Computed values

Task: estimate the r2SCAN+rVV10 result for an inhibitor layer of methoxytrimethylsilane (bound by SiMe3(OMe) → SiC4H11O* + ½ H2) on bare TiN(100) (1.78 nm² cell, 0.6 molecules per nm²) (remark: its electronic state is in doubt; this layer may not form).
Answer: fraction of surface area covered by the molecules' vdW spheres 0.21, diameter of the largest gap in the layer 10.9 Å and average adsorbate height above the surface (to the top atom of each molecule) 5.4 Å

Q: What does r2SCAN+rVV10 give for an inhibitor layer of butylphosphonic acid (bound by BuPO3H2 + OH* → PC4H10O3* + H2O) on amorphous SiO2 with 4.1 OH per nm² (1.45 nm² cell, 0.7 molecules per nm²) (remark: one patch of a glass that a learned potential made; the reference surface relaxed to a lower form; the slab has a lower form)?
A: The fraction of surface area covered by the molecules' vdW spheres is 0.22, the diameter of the largest gap in the layer is 9.5 Å and the average adsorbate height above the surface (to the top atom of each molecule) is 6.5 Å.

Q: What does r2SCAN+rVV10 give for an inhibitor layer of butanoic acid (bound by nPrCOOH + OH* → C4H7O2* + H2O) on amorphous Al2O3 surface with an OH density of 7.2 nm⁻² (A = 1.11 nm², θ = 0.9 molecules nm⁻²) (remark: one patch of a glass that a learned potential made; the slab has a lower form)?
A: The fraction of surface area covered by the molecules' vdW spheres is 0.25, the diameter of the largest gap in the layer is 8.4 Å and the average adsorbate height above the surface (to the top atom of each molecule) is 2.8 Å.

Task: estimate the r2SCAN+rVV10 result for an inhibitor layer of benzaldehyde (bound by benzaldehyde → C7H5O* + ½ H2) on clean tungsten (110) surface (A = 1.48 nm², θ = 0.7 molecules nm⁻²).
Answer: fraction of surface area covered by the molecules' vdW spheres 0.28, diameter of the largest gap in the layer 8.2 Å and average adsorbate height above the surface (to the top atom of each molecule) 2.9 Å